According to HSE06 with spin–orbit coupling, CuHg2AlS4 [I-4] has a relaxation-time-normalized electrical conductivity of the undoped crystal parallel to the a axis at 900 K of 0.0023 ×10¹⁸ per Ω m s and an intrinsic σ/τ along c at 900 K of 0.0020 ×10¹⁸ per Ω m s.
According to r²SCAN+rVV10, Sb2Se3 [Fdd2] has a shortest Sb–Se distance of 2.66 Å.